Simulation summary

cubic CuBr(110)/cubic GaN(110) by r2SCAN+rVV10 with HSE06 band edges → valence band discontinuity ΔE$_{v}$ (positive if higher in CuBr) 1.99 eV, conduction band discontinuity ΔE$_{c}$ (positive if higher in CuBr) 1.17 eV